DFT results

Q: What does rev-vdW-DF2 give for Ag substituting for one Nb atom at a depth of 4.1 Å in Si-terminated NbSi2(10-12)?
A: The Ag height above the topmost atoms of the clean surface is -4.15 Å, the deviation of the silver atom from the regular lattice position is 0.03 Å, the Ag–Si NN distance is 2.69 Å, the Ag–Nb NN distance is 3.20 Å, the Bader effective charge of Ag is -0.27 e and the maximum relaxation distance of any host atom is 0.22 Å.

Q: What does DD-r2SCAN give for Cu substituting for In in bixbyite In2O3 (Ia-3) (6-coordinate In site, mean In–O bond length 2.18 Å, spin-only moments 3 μB (charge +1) and 2 μB (charge 0)) (remark: the spin is unsure; such values missed their lab check)?
A: The 1D effective phonon energy ħΩ, charge +1, +1/0 CCD is 26 meV, the ΔE_rel at q = 0, initial geometry q = +1 is 1.18 eV, the Huang–Rhys factor in charge state 0, starting from the geometry of charge state +1 is 33, the 1D effective phonon energy ħΩ, charge 0, +1/0 CCD is 32 meV and the full width at half maximum of the emission band at 0 K for electron capture at charge +1 is 0.48 eV.

Q: What does harmonic transition-state theory on RPBE//rev-vdW-DF2 give for the H2* + I* → HI* + H* step on the Si-terminated (112) facet of tetragonal MoSi2?
A: The log₁₀(k_1/s⁻¹), forward step, per site with θ = 1 for each adsorbed reactant, T = 200 °C is 0.0, the log₁₀(k_1/s⁻¹), forward step, per site with θ = 1 for each adsorbed reactant, T = 300 °C is 1.6, the log₁₀(k_1/s⁻¹), forward step, per site with θ = 1 for each adsorbed reactant, T = 400 °C is 2.7 and the log10(k_rev/s⁻¹) at 300 °C, per site at unit coverages is 11.4.

Task: estimate the scalar-relativistic PBE0 result for an isolated neutral V–Ta atom pair (lowest-energy electronic solution found, classical scattering integral over the repulsive part of the pair potential, energy as E_CM) (remark: not checked against measurements).
Answer: transport cross section at 100 eV 3.84 Å², transport cross section at 300 eV 2.54 Å², transport cross section at 1000 eV 1.48 Å² and transport cross section at 3000 eV 0.801 Å²

Task: estimate the r2SCAN on r2SCAN+rVV10 geometries result for intact adsorbed CpH on clean Cu(111) (areal coverage of 1.14 per square nanometer).
Answer: work function after adsorption 3.72 eV

Q: What does rev-vdW-DF2 give for an ordered monolayer of the thiol C8H18S (R-SH → RS* + H*, R = octyl, H* on a surface anion) on bare monoclinic HfO2(001) substrate (3.79 molecules/nm², 1 per cell) (remark: not checked against measurements)?
A: The energy of reaction per attached molecule starting from the unfunctionalised substrate and the gas (negative if downhill) is -2.12 eV and the monolayer formation energy per unit area from the uncoated surface and the gas (negative if favourable) is -8.0 eV/nm².

Task: estimate the RPBE on r2SCAN+rVV10 geometries result for one Cr atom on free-standing monolayer 1H-WSe2 with two neighbouring Se vacancies in the upper face (remark: the same calculation in r2SCAN+rVV10 missed its lab check).
Answer: E_bind at the most favourable binding site, free-atom reference, positive when bound 2.26 eV, transition-state energy for penetration relative to the free atom 0.48 eV, lowest-energy-site energy with respect to an adatom on the pristine monolayer -1.85 eV and energy relative to an adatom on the pristine sheet at the transition state for passing through 0.88 eV

Task: estimate the r2SCAN meta-GGA result for Be on Ga's site in beta-Ga2O3 (C2/m) (in its lowest form at each charge) (remark: the supercell may bias an open shell's anisotropy; not checked against measurements).
Answer: slope of the defect formation energy versus biaxial strain in the (001) plane (tensile positive) for charge state 0 124 meV/% and dE_f/dε (uniaxial stress ∥ [100], tensile ε > 0, q = 0) 21 meV/%

Q: What does PBE0-D3(BJ) give for the gas-phase reaction Al(CH3)2I → Al(CH2)I + CH4?
A: The abs(ν_imag) at the TS is 1268 cm^-1, the C-H bond length in the transition state (breaking bond) is 1.67 Å, the Al-C bond length in the transition state (breaking bond) is 2.18 Å and the length of the forming C-H bond in the transition state is 1.335 Å.

Task: estimate the r2SCAN on r2SCAN+rVV10 geometries result for one NO molecule in amorphous hydrogenated silicon nitride (SiN:H) with 20 atomic percent hydrogen (simulation cell Si44N62H26) (at the bottleneck of one simulation cell, centered 0.99 Å from the nearest atom of the unperturbed glass, shortest guest–host contact N···Si 1.99 Å) (remark: not checked against measurements; the glass is a bond-switching model; the search can miss sites where the gas takes an electron or reacts; for the intact gas, which may also react with the glass; the gas reacts beyond the saddle; the gas is partly an ion, which semilocal DFT favours; some of the gas's spin passes to the glass).
Answer: permeation barrier (highest point on the lowest-barrier path through the glass, relative to the free gas) 4.15 eV and diffusion activation energy E_D (maximum along the most favourable pathway through the glass, measured from the most stable site) 3.92 eV

Q: What does scalar-relativistic r2SCAN give for an isolated neutral Zn–Ga atom pair (lowest-energy state found, with respect to the isolated atoms) (remark: not checked against measurements)?
A: The pair interaction energy at an interatomic distance of 2 Å is 0.636 eV, the pair interaction energy at an interatomic distance of 2.2 Å is -0.147 eV and the pair interaction energy at an interatomic distance of 2.4 Å is -0.429 eV.

Q: What does r2SCAN+rVV10 give for Rh6 cluster adsorbed on clean alpha-Al2O3(0001) (lowest-energy 2D structure, lying flat) (remark: the flat form isn't level)?
A: The shortest intracluster Rh–Rh distance is 2.42 Å, the shortest interatomic distance to O in the surface is 2.12 Å, the overall charge state of the cluster from Bader charge analysis is -0.41 e, the net Hirshfeld spin moment of the cluster is 5.7 μB and the adhesion energy from a single-point free-cluster reference at the supported geometry (positive if bound) is 7.55 eV.

Task: estimate the r2SCAN+rVV10 result for brookite TiO2 with 2 Mg for Ti and 2 O vacancies in 8 formula units (stress-free P21 structure, lowest-energy arrangement identified) (remark: not checked against measurements; the brookite cell is partly reconstructed; the brookite cell's phonons weren't tested).
Answer: average Ti bond length 1.913 Å, effective number of nearest neighbors around Ti 5.1, average Mg bond length 2.011 Å and effective number of nearest neighbors around Mg 4.6

Q: What does optB88-vdW on rev-vdW-DF2 geometries give for an ordered monolayer of the alkene C14H12 (Si-H* + R-CH=CH2 → Si-CH2CH2R*, R = biphenyl-4-yl) on H-terminated Si(111) (one H per surface Si atom) (remark: this kind of calculation missed its lab check)?
A: The most stable coverage by energy per molecule (among 3.13, 3.91 and 5.21) is 3.91 molecules/nm².

Task: estimate the RPBE//PBE0-D3(BJ) result for the gas-phase reaction W(C6H6)2 → W(cyclo[CCHCHCHCHCH])(C6H6) + H (remark: not checked against measurements).
Answer: enthalpy of reaction at 298 K 367.1 kJ mol⁻¹

Q: What does HISS give for Re substituting for Zr in m-ZrO2 (total spin moment of 2 μB in the -1 charge state and 1 μB in the -2 charge state, with a metastable structure in the -2 charge state) (remark: one charge is never the lowest (negative U); a lower electronic state was found; such barriers missed their lab check, and real ones can be far lower)?
A: The classical e⁻ capture barrier (CCD curve crossing, q_initial = -1) is 0.15 eV and the ΔE_b for e⁻ capture (Marcus), initial charge state -1 is 0.15 eV.

Q: What does r2SCAN meta-GGA give for interstitial C at the (112)[1-10] symmetric tilt grain boundary in C11b WSi2 (most stable interstitial site, one solute atom per 0.82 nm²) (remark: not checked against measurements)?
A: The ΔE_seg (bulk interstitial reference in WSi2, negative = segregation favored) is -2.29 eV.

Task: estimate the r2SCAN with semicore states result for an O atom (bonded to 1 Ga and 2 Zn at 1.80 to 1.96 Å) in amorphous Ga-Zn oxide (Ga:Zn = 1:1) (defect-free, quenched sample 2) (remark: such values missed their lab check; a learned potential made the glass; the sign means little, as η is near 1).
Answer: ¹⁷O quadrupole coupling C_Q (eQV_zz/h) -4.41 MHz

Q: What does RPBE ΔSCF on r2SCAN+rVV10 geometries give for a surface Ru atom (bonded to O and 9 Ru, and to 2 C of the adsorbate; 0.9 Å below the adsorbate-free surface's top heavy atom; one of 2 alike) beside the adsorbed product of the step Ru(EtCp)2 → Ru(EtCp)* + EtCp* on O(2×2)/Ru(0001) surface with hcp-site O at 1/4 ML coverage (areal coverage of 0.99 per square nanometer) (remark: its lab check passed, but had no case like this; the product may have lower forms)?
A: The Ru 3d5/2 core-level binding energy relative to E_F (calibrated against one experimental peak) is 280.10 eV and the Ru 3d5/2 BE shift from the substrate signal is 0.10 eV.

Q: What does DFT (PBEsol) give for Pca2₁ HfO2 with 6.25% Ce on the cation sites (single-domain (001) epitaxial film at +3% in-plane biaxial strain, single Hf30Ce2O64 SQS, 1 ∥ long axis, 3 ∥ polarization defined relative to the fluorite phase) (remark: not checked against measurements)?
A: The elastic tensor component C11 is 139 GPa, the elastic tensor component C22 is 334 GPa, the elastic tensor component C33 is 322 GPa, the elastic tensor component C23 is 97 GPa, the elastic tensor component C13 is 40 GPa and the elastic tensor component C12 is 27 GPa.

Q: What does rev-vdW-DF2 give for Al(C2H5)2I/Al3Ti(110) (Al-terminated) (remark: some starts fell apart, so it may be short-lived)?
A: The d(Al_ads–Ti_surf), shortest is 3.00 Å, the minimum Al(ads)-Al(surf) bond distance is 3.08 Å, the d(I_ads–Al_surf), shortest is 2.72 Å, the Al–C bond distance in the adsorbate is 2.02 Å, the longest C–C bond in the adsorbed species is 1.54 Å and the Al–I bond distance in the adsorbate is 2.99 Å.

Q: What does scalar-relativistic CCSD(T) give for an isolated pair of neutral Ti and W atoms (lowest electronic state found, head-on collision, by centre-of-mass energy) (remark: not checked against measurements)?
A: The r_min at 300 eV is 0.836 Å, the r_min at 1000 eV is 0.621 Å and the r_min at 3000 eV is 0.4449 Å.

Q: What does B3LYP-D4/C-PCM give for the fourth transition state in the aqueous cleavage of the Si-N bond of Si(NH2)3-N(SiH3)2 (a cluster model of silicon nitride) by H2SO4 (3 further explicit waters, etchant at 1 mol/L, its parts already together, associative path; at this point: Si-O forms)?
A: The length of the Si–N bond to the leaving group is 1.745 Å, the imaginary frequency magnitude is 44 cm^-1, the Si-O distance (forming bond) is 2.840 Å and the entering group–reaction centre–leaving group angle is 74 deg.

Task: estimate the harmonic transition-state theory on r2SCAN+rVV10//rev-vdW-DF2 result for the reaction AlH(Me-amd)* → AlH* + Me-amd* on Al-terminated RuAl(100) (Me-amd: N,N'-dimethylacetamidinate) (remark: the same calculation in rev-vdW-DF2 missed its lab check on barriers).
Answer: log10 of the forward rate constant in s⁻¹ at 200 °C 9.5, log10 of the forward rate constant in s⁻¹ at 300 °C 10.1, log10 of the forward rate constant in s⁻¹ at 400 °C 10.5 and log10(k_rev/s⁻¹) at 300 °C, per site at unit coverages 10.0